the Nb-Ru-Cu compound NbRuCu2 in P4/mmm was studied in HISS+SOC, where its computed band gap equals 0.00 eV.

Al2AsBi in C222 (on the lattice of Al2AsSb) was studied in HSE, where its computed band gap equals 1.33 eV.